When the gas-phase abstraction MoCp2Cl2 + H → MoCp2Cl + HCl is calculated with PW6B95-D3(BJ)//ωB97X-D3(BJ) (remark: the same calculation in ωB97M-V missed its lab check on transition metals' reaction enthalpies), the reaction enthalpy at 298 K is -140.6 kJ/mol. When the aqueous-phase ligand exchange [Ag(CH2N5)(H2O)] + CH2N5⁻ ⇌ [Ag(CH2N5)2]⁻ + H2O (ligand, in any protonation state: 5-aminotetrazolate) is calculated with r2SCAN-D4/SMD//B3LYP-D4 with 12 explicit outer waters (remark: the same calculation in ωB97M-V/SMD missed its lab check; the method's mean absolute error on like measurements is 2.9 log units), the log10 of the binding constant at 25 °C is 5.3.